r²SCAN+SOC predicts that the (100) surface of monoclinic Tl3In2I5 [C2/m, no. 12] (14.0 Å film) (remark: doubtful: it includes the strain energy of another functional's geometry) has a surface formation energy of 0.12 J/m^2. optB86b-vdW predicts that a neutral Pt-on-Hf antisite defect in cubic ScHfPtPd [F-43m, no. 216] (32-atom cell) has a mean density of states in a window of roughly ±0.4 eV centred on EF of 0.653 states/eV per atom. r²SCAN gives an Al dopant on a Si site in cubic strontium disilicide (1 in 16) (remark: doubtful) a ΔE_sub of 0.05 eV. HSE03 predicts that a Re dopant on a Si site in β1-trinickel silicide (25% Re) has a mean density of states in a window of roughly ±0.4 eV centred on EF of 0.525 states/eV per atom.